- Ru in place of one Si atom 3.5 Å below the Ni-terminated δ-Ni2Si(100) surface, axes b < a < c: BEEF-vdW on rescaled rev-vdW-DF2 geometries (remark: the same calculation in rev-vdW-DF2 missed its lab check on pure metals; the clean slab may be magnetic; metastable, as a structure with a displaced host atom lies lower) ΔE_sub (Ru from Ru(s), Si to Si(s)) 3.10 eV
- I in place of one Si atom 4.5 Å below the Si-terminated IrSi(011) surface, axes b < a < c: RPBE on rescaled rev-vdW-DF2 geometries (remark: the same calculation in rev-vdW-DF2 missed its lab check on pure metals; a whole plane shifted sideways, so it may depend on the slab's size) incorporation energy of I in place of Si (I supplied by gaseous HI minus ½ H2, displaced atom going to crystalline Si) 3.95 eV
- O in place of one Si atom 4.1 Å below the Si-terminated NbSi2(10-12) surface, O relaxes off the site: rev-vdW-DF2 (remark: this method missed its lab check on pure metals) E_sub (O from H2O(g) − H2(g), Si to Si(s)) 2.59 eV
- substitutional Mo at the Ti site 1.3 Å below the Al-terminated Al3Ti(110) surface: r²SCAN+rVV10 on rescaled rev-vdW-DF2 geometries (remark: the same calculation in rev-vdW-DF2 missed its lab check on pure metals) ΔE_sub (Mo from Mo(s), Ti to Ti(s)) 0.05 eV, E_seg (vs. equivalent site 4.0 Å deep, negative when this site is preferred) -0.05 eV